DFT results

LuScAl2O6 (Pmc21) was studied in r2SCAN with the gap of HSE06, with independent particles, where its maximum principal long-wavelength index of refraction equals 1.93 and its WDD single-effective-oscillator energy E_o equals 11.7 eV. Within r2SCAN with the gap of HSE06, with independent particles, majindeite (Mg2Mo3O8) is found to have a maximum principal long-wavelength index of refraction of 2.64 and a WDD single-effective-oscillator energy E_o of 5.8 eV. ordered AlAs0.25P0.75 (Amm2) was studied in r2SCAN+rVV10 with the gap of HSE06, with independent particles, where its maximum principal long-wavelength index of refraction equals 2.73 and its WDD single-effective-oscillator energy E_o equals 5.7 eV. Within r2SCAN with the gap of HSE06, with independent particles, LaYBeSiO6 (P4/nmm) is found to have a maximum principal long-wavelength index of refraction of 2.04 and a WDD single-effective-oscillator energy E_o of 10.7 eV.